Computed values

- fluorite CaF₂: optB88-vdW computed bandgap 7.29 eV; vs measured: band gap 12.0 eV (298 K)
- Mo₂RhNi in Pmmm, #47: TM density of states N(E) averaged over approximately EF ± 0.2 eV 0.800 states/eV per atom, Fermi velocity averaged over the Fermi surface 3.452 10⁵ m/s
- Mn₂FeMoO₆ in R3, #146: MACE-MPA-0 (machine-learned potential) (remark: doubtful: it relaxed to a cell whose proportions differ from the given one's by over 8%) bulk modulus K 108 GPa
- NaSe in C2/m, #12, constrained to the NaS lattice: HSE06 mean nearest-neighbour distance 2.606 Å, average distance from the Se site to its first coordination shell 2.369 Å